GGA-PBEsol predicts that AgAuMg2Ba [#107] has an elastic modulus C33 of 68.93 GPa, an elastic modulus C44 of 20.45 GPa, a Poisson's ratio (Voigt–Reuss–Hill average) of 0.336, a polycrystalline longitudinal elastic wave velocity vl of 3.248 km s⁻¹, a polycrystalline transverse sound velocity of 1.614 km s⁻¹ and an elastic Debye temperature θD of 184.4 K. GGA-PBEsol predicts that Zn4Rh6SrBa [#191] has an elastic modulus C33 of 233.4 GPa, an elastic modulus C44 of 59.50 GPa, a maximum zone-centre vibrational frequency of the computational cell of 287.5 cm^-1, a ΔH_mix relative to SrRh3Zn2 (P6/mmm) and BaRh3Zn2 (P6/mmm) of 3.195 meV atom⁻¹, a Poisson's ratio (Voigt–Reuss–Hill average) of 0.320 and a polycrystalline longitudinal elastic wave velocity vl of 4.735 km s⁻¹. HISS gives Zn4NiRh3 [#123] an elastic modulus C33 of 266.2 GPa, an elastic modulus C44 of 109.0 GPa and a Poisson's ratio (Voigt–Reuss–Hill average) of 0.298. r²SCAN predicts that TiTa4Mn5 [P4/mmm] has an elastic modulus C33 of 468.0 GPa, an elastic modulus C44 of 84.06 GPa, a Poisson's ratio (Voigt–Reuss–Hill average) of 0.293, a polycrystalline longitudinal elastic wave velocity vl of 5.594 km s⁻¹, a polycrystalline transverse sound velocity of 3.024 km s⁻¹ and an elastic Debye temperature θD of 417.9 K. HSE06 gives calcium ruthenium trioxide (CaRuO3) [#182] an elastic modulus C33 of 413.3 GPa, an elastic modulus C44 of 55.23 GPa, a Poisson's ratio (Voigt–Reuss–Hill average) of 0.296, a polycrystalline longitudinal elastic wave velocity vl of 6.420 km s⁻¹, a polycrystalline transverse sound velocity of 3.455 km s⁻¹ and an elastic Debye temperature θD of 485.4 K. Experimentally, CaRuO3 (orthorhombic distorted perovskite, Pnma) has a Debye temperature of 370 K (ceramic, calorimetric, from T^3 term, 3-10 K, thermal-relaxation calorimetry). BEEF-vdW gives ZnHfMg [#129] an elastic modulus C33 of 83.00 GPa, an elastic modulus C44 of 65.62 GPa, a Poisson's ratio (Voigt–Reuss–Hill average) of 0.254, a polycrystalline longitudinal elastic wave velocity vl of 3.948 km s⁻¹, a polycrystalline transverse sound velocity of 2.269 km s⁻¹ and an elastic Debye temperature θD of 278.1 K. GGA-PBEsol gives AlPdBaSi2 [#119] an elastic modulus C33 of 143.1 GPa, an elastic modulus C44 of 61.54 GPa, a Poisson's ratio (Voigt–Reuss–Hill average) of 0.257, a polycrystalline longitudinal elastic wave velocity vl of 5.290 km s⁻¹, a polycrystalline transverse sound velocity of 3.026 km s⁻¹ and an elastic Debye temperature θD of 371.9 K. GGA-PBEsol predicts that PtY5S4 [#139] has an elastic modulus C33 of 189.7 GPa, an elastic modulus C44 of 31.01 GPa, a Poisson's ratio (Voigt–Reuss–Hill average) of 0.294, a polycrystalline longitudinal elastic wave velocity vl of 5.107 km s⁻¹, a polycrystalline transverse sound velocity of 2.756 km s⁻¹ and an elastic Debye temperature θD of 331.4 K.